First-principles data

rigid-ion Morse (force field) run on inverse spinel Mg2SnO4 (space group Imma) finished: ΔE relative to Fd3̄m = -85.44 meV per atom
rigid-ion Morse (force field) run on magnesium orthotitanate (space group Pbam) finished: ΔE relative to Fd3̄m = 40.46 meV per atom
WC run on dititanium carbide (space group R3̄m) (remark: doubtful: it includes the strain energy of another functional's geometry) finished: ΔE relative to Fd3̄m = 10.60 meV per atom
rigid-ion Morse (force field) run on magnesium orthosilicate (space group I4̄2d) finished: ΔE relative to Fd3̄m = 74.67 meV per atom